First-principles data

W(110) (Pm$\bar{3}$n)/tetragonal TiAl(101) | r²SCAN+rVV10 | work of separation: 4.48 J/m² | shortest distance across: 2.61 Å | contact potential: 0.366 eV
orthorhombic KO(110)/cubic SrO(100) heterojunction | r²SCAN+rVV10 with HSE06 band edges | valence offset (film less substrate): 0.384 eV | conduction offset (film less substrate): -0.153 eV
Fm-3m Cu(110) on I-42d CuInSe2(110) | r²SCAN+rVV10 (remark: this method failed a lab check: work of separation) | work of separation: 1.52 J/m²
monolayer WSSe (S side down) on RhTe2 | r²SCAN+rVV10 | unrelaxed work of separation: 0.304 J/m² | spacing: 3.36 Å | work function of the contact: 5.20 eV | change of vacuum level on adding the sheet: -0.985 eV
hexagonal Ru(0001)/cubic Na$_{2}$S(111) | r²SCAN+rVV10 (remark: this method failed a lab check: work of separation) | work of separation: 0.569 J/m²
CdTe(001) with a Pt overlayer | r²SCAN | interface energy: 0.448 J/m²
rhombohedral AgScO$_{2}$(01$\bar{1}$2)/cubic Si(111), lattice match 2 | r²SCAN+rVV10 | shortest distance across: 1.68 Å
orthorhombic PdGe(101)/hexagonal LaSeF(10$\bar{1}$2), lattice match 2 | r²SCAN+rVV10 (remark: this method failed a lab check: work of separation) | work of separation: 1.03 J/m²
I-42m Ag2BaGeS4(001) on F-43m BeTe(110), fit 3 | r²SCAN+rVV10 with HSE06 band edges | valence offset (film less substrate): -0.192 eV | conduction offset (film less substrate): -0.950 eV
trigonal SrZn$_{2}$P$_{2}$(0001)/tetragonal Ba$_{2}$ZnN$_{2}$(001) heterojunction, lattice match 3 | r²SCAN+rVV10 with HSE06 band edges | valence offset (film less substrate): 0.0579 eV | conduction offset (film less substrate): 0.320 eV
AgMg(110) on HfO2(−111) (baddeleyite structure) | r²SCAN+rVV10 (remark: this method failed a lab check: a work of adhesion's change between two substrates) | work of separation: 0.920 J/m² | work of adhesion (at most twice the metal's surface energy): 0.915 J/m² | contact angle: 99.2 degrees
orthorhombic Cu$_{3}$Ge(100)/TiO$_{2}$(101) (P4$_{2}$/mnm) | r²SCAN+rVV10 (remark: this method failed a lab check: work of separation) | work of separation: 1.23 J/m²